First-principles data

| Compound | Space group | Case | Method | Remark | net unpaired spin inside the atomic Voronoi polyhedron [electrons] |
|---|---|---|---|---|---|
| HfZrO4 | Pc, No. 7 | Mg_{Hf}–La_{Hf}, polar orthorhombic phase, Hf and Zr in alternate (001) planes, charge 0, spin 1/2, about C1 symmetry, nucleus: La with 8 O at 2.20 to 2.98 Å, part of the defect, 4.46 Å from the atom with the most spin | HSE06 | a lower, rearranged state exists | 0.000 |
| ferroelectric orthorhombic HfO2 | - | Zr_{Hf}–C_{O}, charge +1, spin 1/2, on the O site with 4 Hf at a mean 2.18 Å, about C1 symmetry, nucleus: Hf with 7 O at 2.03 to 2.25 Å, 4.51 Å from the atom with the most spin | r²SCAN on HSE06 geometries | the electron may be partly the host's own | 0.005 |